[RPBE//rev-vdW-DF2] SiH₂OC(CH₃)(CHC(CH₃)(O))* on Mo(321) (remark: the same calculation in rev-vdW-DF2 missed its lab check): formation energy (against CH4(g), H2O(g), SiH4(g) and H2(g)) = 3.54 eV
[ωB97M(2)//PBE0-D3(BJ)] gas-phase reaction W(CH3)6 → W(CH2)(CH3)4 + CH4 (remark: not checked against measurements; a species has a lower, rearranged form): reaction enthalpy at 298 K = -14.2 kJ/mol
[ωB97M-V//ωB97X-D3(BJ)] gaseous GaMe(iPr), name: isopropyl(methyl)gallium: Ga 4p share of the orbital emptied by vertical ionization = 42 %, C 2p share of the orbital emptied by vertical ionization = 21 %, Ga 4s share of the orbital emptied by vertical ionization = 21 %, H 1s share of the orbital emptied by vertical ionization = 6 %, share of the orbital emptied by vertical ionization that lies outside the free atoms' occupied shells = 7 %, root-mean-square radius of the orbital emptied by vertical ionization = 2.0 Å
[rev-vdW-DF2] reaction Ru(acac)3* → Ru(CH3C(O)CHC(CH2)O)(acac)2* + H* on Ru(0001) precovered with 13.2 Al per nm², 1.59 nm² cell, acac: acetylacetonate (remark: this method missed its lab check on clean surfaces' barriers; the surface itself rearranges; the search may have missed a lower arrangement of the layer): energy of the transition state relative to the gas-phase reactant = -1.88 eV, energy of the transition state less that on the clean surface, both relative to the gas = 1.18 eV
[r²SCAN+rVV10] tetragonal polymorph of Hf₀.₅Zr₀.₅O₂ (P42/nmc) with germanium replacing 6.25% of the host cations, cell and ions relaxed to zero stress, single Hf₁₅Zr₁₅Ge₂O₆₄ SQS cell (remark: the cell is held, and may deform if free): mean Born effective charge of Ge = 3.93 e, mean Born effective charge of Hf = 5.29 e, mean Born effective charge of Zr = 5.38 e, mean Born effective charge of O = -2.62 e
[HSE06-D3(BJ)//r²SCAN+rVV10] α-cristobalite SiO₂(101) with 4.9 Q3 silanols (single Si-OH) per nm², reaction O-SiH3* + N2O → O-SiH2(OH)* + N2 (oxidant's insertion; following O-H* + SiH3(NiPr2) → O-SiH3* + HNiPr2; the grafted Si is bonded to one O of the surface), 1.63 nm² surface cell (remark: not checked against measurements): adsorption energy before reaction (negative if bound) = -0.28 eV, reaction energy (from the separated reactants to the separated products) = -4.15 eV, reaction energy (from the separated reactants to the separated products, at the best site found) = -4.40 eV, reaction energy (from the separated reactants to the adsorbed products, before desorption) = -4.32 eV, desorption energy of the gaseous product = 0.17 eV
[CCSD(T)//ωB97X-D3(BJ)] gaseous iPrOH, name: isopropanol: vertical ionization energy = 10.58 eV, adiabatic ionization energy = 10.03 eV
[DLPNO-CCSD(T)/CBS//B3LYP-D4 plus ωB97M-V/SMD solvation] aqueous oxidation of the Si-Si bond of SiH2-SiH2 in the ring SiH2(SiH2)3 (a cluster model of amorphous silicon) by H2O2, 3 extra explicit H2O, [etchant] = 1 M, multistep oxidation, not the lowest path found (remark: this method missed its lab check): Gibbs energy barrier at 25 °C (largest rise from the reactants or any minimum reached first) = 119.8 kJ/mol
[harmonic transition-state theory on r²SCAN+rVV10//rev-vdW-DF2] WOCl₄* + H* → WOCl₃* + HCl* on Si-terminated tetragonal WSi₂(112) (remark: the same calculation in rev-vdW-DF2 missed its lab check on barriers; the surface itself rearranges; the saddle is only one stage's, and another may be higher; a lower path, on which other bonds change too, may exist; the barrier may be far too high, as the path may not begin at the reactant's lowest pose; DFT didn't follow the whole path): log10 of the backward rate constant in s⁻¹ (300 °C, per site at unit coverages) = -0.7
[PBE0-D3(BJ)//ωB97X-D3(BJ)] gaseous AlH(NEt2), name: (diethylamido)hydridoaluminium (remark: not checked against measurements): vertical ionization energy = 7.31 eV, adiabatic ionization energy = 6.12 eV, vertical electron affinity = 0.49 eV, adiabatic electron affinity = 0.99 eV, anion vertical detachment energy = 1.27 eV
[r2SCAN] alpha-aluminum(III) oxide [R3̄c], magnesium–hydrogen defect pair (Mg_Al–Hᵢ), defect charge 0, C1 point symmetry: bond length H-O (at the defect) = 0.998 Å, distance H···O (to the nearest acceptor that the defect's H faces) = 1.716 Å, net spin moment = 0 μB
[HSE06] C15 HfW₂, crystal structure from r2SCAN: product ρλ of resistivity and mean free path (constant mean free path) = 17.6 ×10⁻¹⁶ Ω m²
[dielectric-dependent range-separated hybrid r²SCAN] Si substituting for Se in free-standing monolayer 2H-MoSe₂ (remark: such values missed their lab check): transition level above valence band (0/-1) = 1.33 eV, transition level below conduction band (0/-1) = 1.11 eV, transition level relative to the vacuum level (0/-1) = -4.66 eV
[LAK with a full core hole on r²SCAN geometries] low-density non-crystalline InGaZnO₄ (mass density 5.53 g/cm³), O atom (neighbours Ga at 1.84 Å (which has 4 O), Ga at 1.87 Å (4 O), In at 2.18 Å (6 O)), defect-free, melt-quenched sample 4, broadened by 1 eV, energy scale aligned to the experimental peak of ZnO (remark: not checked against measurements; a learned potential made the glass): peak cross-section of the O K-edge absorption (1st of 3 peaks) = 0.97 Mb, peak cross-section of the O K-edge absorption (2nd of 3 peaks) = 1.16 Mb, peak cross-section of the O K-edge absorption (3rd of 3 peaks) = 0.40 Mb
[PBEsol on HSE06 geometries] cubic gallium monoarsenide, interstitial arsenic, charge 0, spin 1/2, about Cs symmetry, nucleus: As with 4 Ga at 2.44 to 2.48 Å, 3.24 Å from the atom with the most spin, mean of 2 alike: quadrupole coupling eQVzz/h of ⁷⁵As = 11.4 MHz, net spin on the atom (in its Voronoi cell) = 0.035 electrons
[rev-vdW-DF2] CH₂CC/Ir(211) adsorption system: shortest bond from adsorbate C to surface Ir = 2.04 Å, longest C-C bond length within the adsorbate = 1.45 Å, C-H bond length within the adsorbate = 1.09 Å
[r2SCAN] In-Ga-Zn oxide (amorphous, 1:2:1 metal atomic ratio), O atom (bonded to 1 In, 1 Ga and 1 Zn; 3.50 Å from the defect) at an O vacancy (charge +2; the missing O was bonded to 3 In; nearest metals In at 2.3 Å, In at 2.5 Å, In at 2.7 Å, Ga at 3.3 Å and Ga at 3.9 Å) (remark: such values missed their lab check; a learned potential made the glass): quadrupole coupling C_Q of ¹⁷O = 4.61 MHz, field-gradient asymmetry η = 0.80
[r²SCAN+rVV10] lone Ca atom on a substrate-free h-BN monolayer having a single vacancy at an B site, at the saddle point for penetration through the sheet: deformation energy of the sheet = 1.96 eV
[rev-vdW-DF2] reaction AlH2(Cp)* → AlH2* + (Cp)* on Al/Co-terminated CoAl(110) (remark: this method missed its lab check; the program warned about an electronic state): activation barrier from the adsorbed reactant = 0.64 eV, energy of the transition state relative to the gas-phase reactant = -3.25 eV
[r2SCAN] amorphous ternary oxide containing indium and gallium in a mole ratio of 1 to 1, O atom (bonded to 2 In and 1 Ga; 3.37 Å from the defect) at interstitial H (charge +1; as a hydroxyl; nearest metals Ga at 2.3 Å, Ga at 2.3 Å, Ga at 2.5 Å, Ga at 2.9 Å and In at 3.2 Å) (remark: not checked against measurements; a learned potential made the glass; without the cell's charged background, about 0.2 eV higher per unit of positive charge; with the core hole its sign may differ): initial-state O 1s binding-energy shift (relative to its element's mean in the defect-free film) = -0.19 eV, initial-state O 1s binding-energy shift (relative to the same atom without the defect) = 0.28 eV
[B3LYP-D4/C-PCM] first intermediate in the aqueous cleavage of the Ta-O bond of TaO(OH)2-OTaO(OH)2 (a cluster model of Ta2O5) by H2O2 (keeping its O-O bond), 3 further explicit waters, etchant at 1 mol/L, a path on which the metal first binds the new group; at this point: with the bond whole and a new group other than water on the metal: Ta-O distance (bond to the leaving group) = 1.890 Å
[rev-vdW-DF2//r²SCAN+rVV10] H-covered AlN(101̄0) at a coverage of 13.0 H atoms/nm², starting from the clean surface, 0.93 nm² surface cell: shift of the vacuum level from the unmodified surface (against the potential deep in the slab) = 0.99 eV
[CCSD(T)//ωB97X-D3(BJ)] gas-phase dissociative electron attachment e⁻ + GeH3Ph → GeH3 + Ph⁻ (remark: not checked against measurements): thermochemical threshold energy at 0 K = 2.66 eV
[HSE06] monoclinic hafnium(IV) oxide [P2₁/c], sulfur substituting for oxygen, 3-fold Hf-coordinated O site, mean distance 2.08 Å, total magnetic moment 0 μB for q = +6 and 1 μB for q = +5, metastable configuration for q = +6 (remark: it has rearranged away from the named sites; the same atoms are lower as another defect; one charge is never the lowest (negative U); an unsure charge correction): transition level above valence band (+6/+5) = 1.03 eV, transition level below conduction band (+6/+5) = 4.69 eV
[r²SCAN+rVV10//rev-vdW-DF2] the reaction WOBr3* → WOBr2* + Br* on W(110) (remark: the same calculation in rev-vdW-DF2 missed its lab check; a bond is so stretched that an adsorbate may be little more than its pieces; the barrier may be too low, as DFT didn't follow the whole path; the path may not begin at the reactant's pose; DFT didn't follow the whole path): activation barrier from the adsorbed reactant = 0.09 eV
[ωB97X-D3(BJ)] gaseous SiMe2(NEtMe), name: (ethylmethylamido)dimethylsilicon: Hirshfeld charge on the Si atom = 0.26 e, Hirshfeld charge on each methyl ligand = -0.09 e, Hirshfeld charge on the ethylmethylamido ligand = -0.07 e, Hirshfeld spin population on the Si atom = 0.67, Hirshfeld spin population on each methyl ligand = 0.09, Hirshfeld spin population on the ethylmethylamido ligand = 0.15
[HSE06] gamma-InSe [R3m], Sn on Se's site, on the 3a site with 3 In neighbours at a mean 2.65 Å: emission width at 300 K (hole capture at charge -1) = 0.24 eV
[ωB97M-V/SMD//B3LYP-D4 with no outer waters] aqueous-phase [Al(C₃H₇NO₂)(OH)(H₂O)₄]2+, octahedral, singlet, ligand bound by 1 carboxyl O, protonated at amine N; ligand, in any protonation state: β-alaninate: intrinsic atomic orbital charge on Al = 1.49 e, intrinsic atomic orbital charge on the β-alaninate ligand = 0.29 e, mean intrinsic atomic orbital charge per water ligand = 0.19 e, intrinsic atomic orbital charge on the hydroxide ligand = -0.55 e, intrinsic atomic orbital charge on the most positive H = 0.452 e
[r2SCAN] fcc copper, substitutional chromium (remark: the same calculation in PBEsol missed its lab check): relaxation volume = 4.0 Å³, slope of the formation energy with tensile biaxial strain in the (111) plane = -52 meV/%, slope of the formation energy with tensile strain under uniaxial stress along [100] = -7 meV/%
[ωB97M-V//r²SCAN+rVV10 with a CCSD(T) cluster correction] Si₀.₅Ge₀.₅(100)-(2×1) with one H per dimer atom, etch step (*Ge)2SiF2 + HF(g) → (*Ge)SiF3 + *GeH (HF breaking the Si-Ge back bond; once the site has reacted with 1 HF), four-coordinate silicon site, initial bond distances 1.60 and 1.60 Å to fluorine, 2.37 and 2.37 Å to germanium, 1.22 nm² cell (remark: not checked against measurements; one random arrangement of the alloy): adsorption energy before reaction (negative if bound) = -0.25 eV, reaction energy (from the separated reactants to the product) = -1.11 eV
[r2SCAN] yttrium–scandium co-doped tetragonal ZrO₂ (P42/nmc), on 3.12% and 3.12% of cation sites respectively, with 1.56% of O sites vacant as compensation, cell and ions relaxed to zero stress, single Zr₃₀YScO₆₃ SQS cell (remark: not checked against measurements): shortest edge of the pseudocubic cell = 5.100 Å, middle edge of the pseudocubic cell = 5.101 Å, longest edge of the pseudocubic cell = 5.209 Å
[LDA + Landauer transport] the Σ29 (520)[001] symmetric tilt grain boundary in fluorite CoSi2 (remark: the same calculation in r2SCAN missed its lab check on pure metals' clean boundaries; its magnetic state is unsure): specific resistance of one spin channel alone (spin up) = 4.03 fΩ m², specific resistance of one spin channel alone (spin down) = 4.03 fΩ m²